Compound & Space group & Case & Functional & Remark & Result \\
\hline
3C-SiC (space group F-43m) with 1.56% of the C atoms replaced by Mg (7.6×10²⁰ cm⁻³) & - & non-SOC calculation, ordered array of charge-neutral dopants, undoped r2SCAN cell parameters, dopant point group 3m & DFT-r2SCAN & not checked against measurements; another form is close in energy, and other methods may prefer it & calculated average energy of the dopant-induced band in the gap above E$_{v}$ 1.34 eV; calculated bottom of the impurity band in the band gap, measured from the valence band maximum 1.09 eV; calculated in-gap impurity band maximum above the valence band edge 1.54 eV; occupied fraction of the impurity-derived gap states 100 %; degree of localisation on Mg of the impurity band in the gap 4 %; combined contribution of the sites adjacent to the Mg dopant to the in-gap defect band 40 % \\
amorphous In-Zn oxide (In:Zn = 2:1) & - & Zn atom (bonded to 4 O at 1.92 to 2.04 Å), defect-free, quenched sample 7 & HSE06 on r2SCAN geometries & such values missed their lab check; a learned potential made the glass & ⁶⁷Zn NMR quadrupolar coupling parameter C_Q 18.5 MHz \\
N on O's site near the interface of SiO2 on the polar faces of GaN & - & 2.3 Å into the amorphous SiO2 from interface 1, the Ga face, (0001), of GaN against SiO2, at a site bonded to 2 Si & DFT-r2SCAN & one site in one model; one charge is only metastable; the same calculation in HSE06 missed its lab check & ε(+1/0) − E$_{VBM}$, GaN -0.21 eV \\
amorphous Ga-Zn oxide (Ga:Zn = 1:5) & - & O atom (bonded to 1 Ga and 2 Zn at 1.84 to 1.95 Å), defect-free, quenched sample 4 & DFT-r2SCAN & such values missed their lab check; a learned potential made the glass & nuclear quadrupole coupling constant C_Q of ¹⁷O 5.27 MHz; EFG tensor asymmetry 0.30 \\
elementary step Co(CH$_{2}$CHCH$_{2}$)(CO)$_{3}$* → Co(CO)$_{3}$* + CH$_{2}$CHCH$_{2}$* on the Co/Si termination of CoSi(100) in the presence of 14.1 preadsorbed Si atoms/nm² & - & 1.56 nm² surface supercell & harmonic transition-state theory on r2SCAN+rVV10//rev-vdW-DF2 & the same calculation in rev-vdW-DF2 missed its lab check on clean surfaces' barriers; the surface itself rearranges; the barrier may be far too high, as the path may not begin at the reactant's lowest pose; the energy of spin polarization is rev-vdW-DF2's; DFT didn't follow the whole path; the slab's lower magnetic state isn't used; may be too fast, as any rise to the separated fragments isn't counted & 200 °C forward rate constant, log10(k/s⁻¹) 1.9; 300 °C forward rate constant, log10(k/s⁻¹) 4.1; 400 °C forward rate constant, log10(k/s⁻¹) 5.6 \\
RhAl (rhodium aluminide) & Pm$\bar{3}$m & lanthanum at the aluminum position (La$_{\mathrm{Al}}$) & RPBE on r2SCAN geometries & not checked against measurements & solution energy of La relative to bulk La and bulk Al 3.27 eV \\
zinc-blende cadmium(II) telluride & F$\bar{4}$3m & sodium–chlorine complex (Na$_{\mathrm{Cd}}$–Cl$_{\mathrm{Te}}$), net charge 0 e & DFT-r2SCAN & - & q$_{Bader}$(Cd) averaged over 3 atoms 3.4 Å from the defect center 0.68 e; q$_{Bader}$(Te) averaged over 3 atoms 3.9 Å from the defect center -0.70 e; q$_{Bader}$(Te) averaged over 5 atoms 4.7 Å from the defect center -0.61 e; q$_{Bader}$(Te) averaged over 3 atoms 5.4 Å from the defect center -0.60 e; q$_{Bader}$(Cd) averaged over 2 atoms 6.3 Å from the defect center 0.61 e \\
Al(acac)Cl$_{2}$ on the Al-terminated Ni$_{2}$Al$_{3}$(10$\bar{1}$1) surface & - & acac: acetylacetonate & RPBE//rev-vdW-DF2 & the same calculation in rev-vdW-DF2 missed its lab check & E$_{ad}$ (negative = bound) -1.02 eV; energy of formation from Al(s), CH$_{4}$(g), H$_{2}$O(g), HCl(g) and H$_{2}$(g) 1.22 eV \\
O$_{3}$ on clean monoclinic ZrO$_{2}$(001) & - & adsorbed as the whole molecule, 0.93 per square nanometre & RPBE-D3//r2SCAN+rVV10 & the surface is metastable, as it has a lower form; at best metastable, as a reacted form is lower in r2SCAN+rVV10; a bond of the surface opens & energy of adsorption, negative when adsorption is favorable -0.79 eV \\
alpha-quartz silicon dioxide & P3$_{2}$21 & vacancy–carbon complex (V$_{\mathrm{O}}$–C$_{\mathrm{O}}$), total spin moment of 0 μB in the +2 charge state and 1 μB in the +1 charge state & DD-r2SCAN & an unsure charge correction; such values missed their lab check & emission bandwidth at 0 K for electron capture by a center of charge +2 0.69 eV; luminescence band width at 0 K for capture of a hole by the defect with charge +1 0.63 eV \\
nitrided SiO2 on Si(110) & - & N dangling bond (backed by two Si) with O in place of the N (charge 0; 0.1 Å into the amorphous SiO2 from the interface; nearest its centre are O at 0.0 Å, Si at 1.6 Å and Si at 1.6 Å) in a stack & PBEsol on HSE06 geometries & atoms' shifts narrowly missed their lab check; one small model of the interface & defect-induced initial-state Si 2p binding-energy shift for one atom 3.8 Å from the defect center (higher-valued of 2 site types at that distance) 0.02 eV; initial-state contribution to the defect-induced Si 2p binding-energy shift of an atom 3.9 Å from the defect's center 0.00 eV \\
the reaction WCl5* → WCl4* + Cl* on Si-terminated tetragonal WSi2(112) precovered with 18.5 W per nm² & - & 1.24 nm² cell & harmonic transition-state theory on RPBE//rev-vdW-DF2 & an adsorbed state may be short-lived; it may split as it lands; the layer is metastable; the saddle is mainly another motion than the bond's breaking; may be too fast, as any rise to the separated fragments isn't counted; further bonds break past the saddle & 200 °C forward rate constant, log10(k/s⁻¹) 11.8; 300 °C forward rate constant, log10(k/s⁻¹) 12.0; 400 °C forward rate constant, log10(k/s⁻¹) 12.1 \\
interstitial Si near the interface of HfO2/SiO2 on Si(001) & - & 2.5 Å into the amorphous HfO2 from interface 2, the first interface of SiO2 with HfO2, bonded to 1 Hf + 3 O at charge +2, bonded to 1 Hf + 3 O at charge 0, Fermi level at the VBM of Si, against Si & HISS & one site in one model; includes a wider rearrangement of the stack; not converged with the cell's size; not checked against measurements & ΔH$_{f}$ (q = +2) -0.89 eV \\
V_O+H complex in a-InSnO with In:Sn = 1:1 & - & - & DFT-r2SCAN & a learned potential made the glass; not checked against measurements; leaves out levels buried in the valence band; some of its traps are shallow in r2SCAN, and may ionise in a larger cell & standard deviation over sites of the occupied Kohn-Sham defect level, charge -1 0.25 eV \\
RuSi & Pm-3m & dissolved Ti, rich limits set by the pure elements or spontaneous vacancies, ignoring other compounds & optB86b-vdW on r2SCAN geometries & not checked against measurements & Ru-rich equilibrium activation enthalpy of interstitial diffusion, with its most stable site as the zero of energy 8.66 eV; Si-rich equilibrium activation enthalpy of interstitial diffusion, with its most stable site as the zero of energy 8.06 eV \\
HfZrO4 & Pc & S on O's site, on the O site with 2 Hf + 1 Zr neighbours at a mean 2.11 Å, net spin 0 μB at charge +4 and 1 μB at charge +3, in a metastable form at charge +4 & HISS & it has rearranged away from the named sites; one charge is never the lowest (negative U); such values missed their lab check & Franck–Condon relaxation energy in charge state +4 after a vertical transition from charge state +3 2.48 eV; Huang–Rhys factor S for relaxation in charge state +4 from the geometry of charge state +3 48; effective vibrational energy ħΩ of the charge +4 state along the +4/+3 configuration coordinate 49 meV; Franck–Condon relaxation energy in charge state +3 after a vertical transition from charge state +4 1.90 eV; Huang–Rhys factor S for relaxation in charge state +3 from the geometry of charge state +4 55; effective vibrational energy ħΩ of the charge +3 state along the +4/+3 configuration coordinate 31 meV \\
cubic Y2O3 & Ia-3 & Hf on Y's site next to interstitial O, in its lowest form at each charge & DFT-r2SCAN & not checked against measurements & trace of the relaxation volume tensor for q = -1, E$_{F}$ at the VBM -0.1 Å³; V$_{rel}$ (q = -1, E$_{F}$ = CBM) -4.5 Å³; minimum dE_f/dε over defect orientations for biaxial tensile strain in the (001) plane, q = -1, E$_{F}$ at the VBM -3 meV/%; biaxial strain coefficient of the defect formation energy ((001) plane, tensile positive), highest value over all orientations, charge state -1, Fermi energy at the valence-band edge 4 meV/%; strain derivative of the defect formation energy for uniaxial stress along [110] (tensile strain positive), charge state -1, E$_{F}$ at the VBM, minimum over defect orientations -23 meV/%; strain coefficient of the formation energy (tension positive) for uniaxial loading along [110] with free lateral relaxation, most positive over orientations, charge -1, Fermi level at E$_{V}$ 26 meV/% \\
2H-molybdenum(IV) telluride & - & tin at the molybdenum position (Sn$_{\mathrm{Mo}}$) & r2SCAN+rVV10 & - & Bader charge of the Sn atom in charge state -1 0.85 e; Bader charge of the Sn atom in charge state -2 0.83 e \\
shorted capacitor of wurtzite Al0.67Sc0.33N (0001) on Pt(111) and under Hf-ended HfN(111) & - & 8 cation planes thick, ordered alloy with zigzag chains of the rarer cation, fcc Pt and rock-salt HfN strained to fit the film, abrupt single-domain model, at the bottom electrode & r2SCAN+rVV10 & this method missed its lab check; includes any change in the interface's bonding & change in the interfacial barrier E$_{C}$ − E$_{F}$ on ferroelectric switching (P away from minus toward the electrode) -0.60 eV; effective screening length λ -0.025 Å \\
antipolar orthorhombic (Pbca) Hf0.5Zr0.5O2 with Y on 6.25% of the cation sites and Ta on 6.25% of the cation sites & - & clamped to the polar phase's (001) plane at +2% biaxial strain, in its own lowest orientation, one quasi-random Hf14Zr14Y2Ta2O64 cell & HSE06 on r2SCAN+rVV10 geometries & not checked against measurements & calculated E$_{gap}$ (counting any defect levels) 5.22 eV \\
Ta(CH$_{3}$)$_{3}$Cl$_{2}$(ads) → Ta(CH$_{2}$)(CH$_{3}$)$_{2}$Cl$_{2}$(ads) + H(ads) on TaSi$_{2}$(10$\bar{1}$2) (Si termination, Cl precoverage 7.9 nm⁻²) & - & 1.53 nm² surface supercell & r2SCAN+rVV10//rev-vdW-DF2 & the same calculation in rev-vdW-DF2 missed its lab check on clean surfaces' barriers; the surface itself rearranges; the layer rearranges into a lower form than its reference; counts from the reactant's rearranged layer; the top may be too high, as its layer is in a higher form than the reactant's; may include a further rebuilding of the surface & forward barrier E$_{a}$,fwd, referenced to the adsorbed reactant 2.44 eV \\
β-trisilicon tetranitride & - & magnesium–aluminum complex (Mg$_{\mathrm{Si}}$–Al$_{\mathrm{Si}}$), lowest-energy structure taken separately for each charge & DD-r2SCAN & not checked against measurements & lowest eigenvalue of the elastic dipole tensor in charge state -1, with the Fermi level at the VBM (positive for lattice expansion) 9.1 eV; intermediate principal value of the force dipole tensor (elastic dipole, positive for dilation of the crystal) in the -1 charge state, E$_{F}$ at the valence band top 17.6 eV; largest elastic dipole eigenvalue at charge -1, Fermi energy at the valence-band maximum (positive if the lattice expands) 27.0 eV \\
polar orthorhombic (Pca21) Hf0.5Zr0.5O2 with Ta on 12.5% of the cation sites and N on 6.25% of the anion sites & - & stress-free, one quasi-random Hf14Zr14Ta4O60N4 cell & r2SCAN+rVV10 & - & mean static dielectric constant at fixed strain 24.4; low-frequency dielectric constant along [100], the long axis, at constant strain 21.4; clamped static relative permittivity along b 25.7; static dielectric constant along the polar c axis at fixed strain 26.2 \\
splitting of surface-bound CH$_{3}$OH into surface-bound CH$_{2}$OH and one hydrogen adatom on ruthenium (0001) precovered with methylcyclopentadienyl at an areal density of 1.9 nm⁻² & - & 1.59 nm² surface supercell & optB88-vdW//rev-vdW-DF2 & the same calculation in rev-vdW-DF2 missed its lab check on clean surfaces' barriers & forward barrier E$_{a}$,fwd, referenced to the adsorbed reactant 0.75 eV; reverse E$_{a}$ relative to isolated adsorbed products 1.00 eV \\